PBEsol run on Pd4InGaAl4 (space group C2/m, No. 12), -2% strain applied along the [001] axis finished: mean atomic volume = 16.4 Å3/atom
r2SCAN run on Ca2AuAs (space group Fm-3m, No. 225) finished: mean atomic volume = 23.6 Å3/atom